Calculated properties

At the r2SCAN+rVV10 level, the reaction Si-H* + Sn(iPr)(NMe2)3 → Si-Sn(iPr)(NMe2)2* + HNMe2 (ligand exchange on a hydrogen-ended surface) on Si(100)-(2×1) with a monolayer of hydrogen (one H on every dimerized Si) (slab area 1.18 nm² per cell) (remark: its k-points omit Γ, so the gap may be too wide) shows a theoretical pre-reaction bandgap of the thin slab with surface states included of 1.69 eV, a theoretical E_LUMO − E_HOMO of the thin slab in the TS configuration (surface states counted) of 1.59 eV and a theoretical energy gap of the reacted thin slab including surface states once any gaseous product has left of 1.29 eV.